Computed values

RbZnP (P-6m2) by r2SCAN+rVV10 -> slope of Eg versus pressure 82.1 meV/GPa, calculated bandgap volume deformation potential αV -3.22 eV, calculated direct band gap deformation potential ∂Eg,dir/∂ln V -3.54 eV, inverse volume compressibility 39.3 GPa
Cs2ZnSiS4 (Fddd) by r2SCAN+rVV10 -> average Bader volume of Cs 38.6 Å³, average Bader volume of Zn 13.0 Å³, average Bader volume of Si 5.6 Å³, average Bader volume of S 34.8 Å³
SrBeAsF (P4/nmm) by r²SCAN -> ΔE(VB1–VB2) 0.00 eV
Y5GeAs4 (I4/m) by r²SCAN -> reflectance trough wavelength 490 nm, dip reflectance 30 %